PBE0@PBE run on BiSb3Te6, sheet finished: theoretical smallest direct gap = 1.884 eV
PBEsol run on Ga2BAl3N6 [P31m, No. 157] finished: theoretical smallest direct gap = 3.375 eV
LDA run on GeSi15 [Amm2], -0.8% biaxial strain in the (010) plane finished: theoretical smallest direct gap = 0.495 eV
PBEsol run on HgZnS2 [P2, No. 3], -2.4% [001] uniaxial strain finished: theoretical smallest direct gap = 0.577 eV